First-principles data

HSE06+rVV10 on r2SCAN+rVV10 geometries run on Ru/1H-MoTe2 monolayer with one upper-face Te monovacancy (one Ru atom, no substrate) (remark: the same calculation in r2SCAN+rVV10 missed its lab check) finished: binding energy (at its deepest site, against the free atom, positive if bound) = 5.22 eV, energy relative to the free atom (at the transition state for passing through) = -2.07 eV, energy relative to an adatom on the pristine sheet (at its deepest site) = -2.76 eV, energy relative to an adatom on the pristine sheet (at the transition state for passing through) = 0.39 eV
r2SCAN-D4//ωB97X-D3(BJ) run on Br⁻ + VBr⁺ ion-pair channel of gas-phase VBr2 under electron impact (remark: not checked against measurements; an electronic state is unsure) finished: thermochemical threshold energy at 0 K = 8.20 eV
harmonic transition-state theory on RPBE//rev-vdW-DF2 run on decomposition of surface-bound HCO to surface-bound CH and O on Rh(111) with 4.0 coadsorbed CHC per nm², 1.01 nm² cell (remark: the surface itself rearranges; the layer rearranges into a lower form than its reference; counts from the reactant's rearranged layer) finished: log10 of the forward rate constant in s⁻¹ (200 °C) = -5.1, log10 of the forward rate constant in s⁻¹ (300 °C) = -1.9, log10 of the forward rate constant in s⁻¹ (400 °C) = 0.3
ωB97M-V/C-PCM//B3LYP-D4 run on the aqueous cleavage of the B-O bond of B(OH)2-OSi(OH)3 (a cluster model of borosilicate glass) by water, 3 further explicit waters, in pure water, associative path (remark: this method missed its lab check) finished: Gibbs energy of the product complex relative to the separated reactants (25 °C) = 13.8 kJ/mol
DD-RSH-CAM run on B-tantalum(V) oxide, F substituting for O, on the 8f site with 2 Ta neighbours at a mean 1.92 Å (remark: a further charge may be stable; this method missed its lab check) finished: highest stable charge = 1 e, lowest stable charge = 0.00 e
HSE run on zinc-blende GeSi in No. 216, Sr substituting for Si (remark: not converged with the cell's size; a charge may not be stable; unreliable, as a larger cell changes the relaxation energy greatly) finished: mean phonon energy (hole capture at charge -1) = 20 meV
r2SCAN+rVV10 run on extra Cu atom at an interstitial site inside free-standing monolayer InSe (remark: depends on the cell's size; the same atoms are lower as another defect; not checked against measurements) finished: formation energy when neutral (from fcc Cu) = 1.98 eV
r²SCAN run on interstitial O2 in a-Ga2O3, at a site beside a void where it rests at charge 0 as a triplet O2 molecule, with O bonded to no metal, and O bonded to no metal (remark: a learned potential made the glass; not checked against measurements, and a related check on crystals missed; one site in one model; in a larger cell the conduction band may take its electrons) finished: transition level below conduction band (0/-1) = 0.08 eV, transition level below conduction band (-1/-2) = 1.72 eV
r2SCAN+rVV10 run on TiN(111), with a full layer of O in the places of the next N, after adsorbing 3.2 F per nm², 0.93 nm² cell (remark: a rebuilt layer, which a real surface needn't reach; from a provisional projection) finished: mean F-Ti ICOHP (added F bonded to 1 Ti) = -6.41 eV, mean F-Ti bond order ICOBI (added F bonded to 1 Ti) = 0.93
RPBE on r2SCAN geometries run on ruthenium monoaluminide in No. 221, Co substituting for Ru, rich limits set by the pure elements or spontaneous vacancies, ignoring other compounds (remark: not checked against measurements) finished: solution energy (Ru-rich, Co from bulk Co) = 0.17 eV, solution energy (Al-rich, Co from bulk Co) = -1.09 eV
r²SCAN run on amorphous In-Ga-Zn oxide (In:Ga:Zn = 4:2:3), O atom (bonded to 2 In and 2 Ga; 3.08 Å from the defect) at an O vacancy holding one H (charge -1; as H on metal; the missing O was bonded to 1 In, 1 Ga and 1 Zn; nearest metals Zn at 1.8 Å, In at 1.8 Å, In at 2.8 Å, In at 2.9 Å and Ga at 3.1 Å) (remark: not checked against measurements; a learned potential made the glass; metals trap two of the electrons, and in HSE06 such forms are almost never as stable as charge +1; without the cell's charged background, about 0.2 eV higher per unit of positive charge; with the core hole its sign may differ) finished: initial-state O 1s binding-energy shift (relative to its element's mean in the defect-free film) = 0.68 eV, initial-state O 1s binding-energy shift (relative to the same atom without the defect) = 0.12 eV
HISS run on an interstitial N2 molecule in amorphous In-Zn oxide (In:Zn = 1:3), Fermi level at the conduction band minimum, against N2 gas (remark: a learned potential made the glass; not checked against measurements; without dispersion) finished: standard deviation over sites beside voids of the formation energy (charge 0) = 0.46 eV